DFT results

* Ni diffusion along the Σ5 (210)[001] symmetric tilt grain boundary in fcc Al: DFT (PBEsol) (remark: the same calculation in r2SCAN missed its lab check) segregation energy relative to the most stable site in bulk Al (negative = favourable) -0.99 eV
* single Nb adatom on a pseudomorphic Nb overlayer one atomic layer thick on Ta(110): RPBE (remark: the same calculation in r2SCAN+rVV10 missed its lab check on metal adatoms; functionals disagree on its spin; the added element's arrangement is assumed) adatom adsorption energy, E_ads = E(slab+atom) − E(slab) − E(atom) -5.020 eV
* magnesium metal (Mg) in P63/mmc, glide on (11-22) with slip vector 1/3[-1-123]: RPBE on r2SCAN geometries (remark: not checked against measurements) unstable stacking energy, atoms relaxed only perpendicular to the fault plane 490 mJ/m²
* threefold-coordinated As with a dangling bond (bonded to one Al, one Ga and one In) near the interface of Al2O3 on As-terminated (001) In0.5Ga0.5As, 1.1 Å into the In0.5Ga0.5As from interface 1, the upper As-terminated (001) face of In0.5Ga0.5As against Al2O3, total charge -1, reaction: As-H + H in a bond of the channel → bare As + H2: hybrid DFT (HSE06) (remark: one path at one site in one model; the bonds that change differ from those named; the H2 is bound to the site; not checked against measurements) ΔE‡ (forward) 1.15 eV
* am-InGaZnO4, O atom (bonded to 1 In, 1 Ga and 2 Zn; 3.18 Å from the defect) at an O vacancy (charge 0; the missing O was bonded to 1 Ga and 2 Zn; nearest metals Ga at 1.5 Å, Zn at 1.5 Å, Zn at 2.2 Å, Ga at 3.2 Å and Ga at 3.6 Å): DFT (r2SCAN) (remark: not checked against measurements; a learned potential made the glass; with the core hole its sign may differ) initial-state oxygen 1s core-electron binding energy minus its mean value in the film without defects -0.01 eV, defect-induced initial-state shift in the O 1s binding energy of the same atom 0.21 eV
* orthorhombic-phase Hf0.5Zr0.5O2 layer contacted on both sides by W(001), with oxygen added at 6.0 atoms nm⁻², O atom (bonded to 1 Al at 1.80 Å, 1 W at 2.01 Å and 1 Zr at 2.20 Å; bonded to the added Al; 1.9 Å into the orthorhombic Hf0.5Zr0.5O2 from the electrode's outer plane that the polarization points towards) at Al on Zr's site (3.1 Å into the orthorhombic Hf0.5Zr0.5O2 from the electrode's outer plane that the polarization points towards) in a stack: r2SCAN ΔSCF (remark: atoms' shifts narrowly missed their lab check; one small model of the interface; the stack has a lower, rebuilt form; the oxide's binding energies are probably too high) binding energy of the oxygen 1s core level from the Fermi energy, calibrated using one experimental line 530.20 eV
* amorphous In-Zn oxide (In:Zn = 1:2), Zn atom (bonded to 4 O at 1.91 to 2.16 Å), defect-free, quenched sample 1: DFT (r2SCAN) (remark: such values missed their lab check; a learned potential made the glass) QCC C_Q for Zn-67 -17.1 MHz, EFG asymmetry parameter η 0.74
* corundum (aluminum oxide), P_O center, charge +5, P relaxed off the site, like an interstitial beside a vacancy, no free-carrier scattering, averaged over directions: HSE06 (partly with r2SCAN force constants) + T-matrix and Boltzmann transport (remark: the same calculation in r2SCAN missed its lab check on dopants that give free carriers; the defect's scattering is probably a little low) κ_lat(300 K) at a defect concentration of 1×10¹⁷ cm⁻³ 37.3 W/mK, lattice thermal conductivity κ_L (300 K, 1e18 defects/cm³) 37.0 W/mK, lattice thermal conductivity at room temperature for a defect concentration of 1 × 10¹⁹ cm⁻³ 34.3 W/mK, phononic thermal conductivity at room temperature with 1 × 10²⁰ defects per cubic centimeter 22.7 W/mK, lattice thermal conductivity at room temperature for a defect concentration of 1 × 10²¹ cm⁻³ 10.1 W/mK
* Al(N(CH3)2)3 adsorbed on a (110)-oriented, aluminum-terminated Al3Ta substrate: r2SCAN+rVV10//rev-vdW-DF2 (remark: the same calculation in rev-vdW-DF2 missed its lab check on binding energies) ΔG_ads (harmonic approximation, 200 °C, 10 Pa) -1.59 eV, ΔG_ads (harmonic approximation, 300 °C, 10 Pa) -1.27 eV, ΔG_ads (harmonic approximation, 400 °C, 10 Pa) -0.95 eV
* LaF3(0001) facet, reaction La(CO)2* + 3 F* → La vacancy + LaF3(CO)2(g) at a top La atom (originally bonded to 9 F), 1.33 nm² cell: RPBE//r2SCAN+rVV10 (remark: not checked against measurements; a state may be metastable) etch product desorption energy -0.62 eV
* clean W(110) surface after addition of 3.5 H/nm², recoil ejection of H from the surface, kick along the outward normal to the H atom, which has 3 H-W bonds to the surface and is outermost, 0.85 nm² cell at 0 K: RPBE on r2SCAN geometries (remark: the same calculation in r2SCAN missed its lab check on differences between elements' cohesive energies) unrelaxed removal energy of neutral H (all atoms fixed) 2.96 eV
* gaseous Ni(PH3), name: (phosphine)nickel: ωB97M-V//ωB97X-D3(BJ) singlet–triplet splitting ΔE_ST (triplet minus singlet, no ZPE) 0.18 eV